Q: What does HSE06 (with r2SCAN's spin-orbit coupling added) give for KCuTe (P6₃/mmc) (gap: HSE06, wavelength: 589, thickness: 500)?
A: The calculated Eg (with SOC) is 1.54 eV and the calculated offset of the smallest direct gap above the band gap in the presence of spin-orbit interaction is 0.00 eV.

Task: estimate the HSEsol result for RbLuHfO₄ (P2₁/c).
Answer: calculated Eg (with SOC) 5.90 eV and energy above the convex hull of competing phases 20 meV atom⁻¹